HfCa₂O₄ (Pbam), V(O) center, 4g (0.23, 0.04, 0) / DD-RSH-CAM (remark: further charges may be stable) / double donor level (2+/+) above Ev: 4.19 eV / double donor level (2+/+) below Ec: 2.81 eV / donor level (+/0) above Ev: 5.08 eV / donor level (+/0) below Ec: 1.91 eV
CuBaSF (P4/nmm), V(F) center / r2SCAN with HSE06 band edges / donor level (+/0) above Ev: 1.97 eV / donor level (+/0) below Ec: 0.80 eV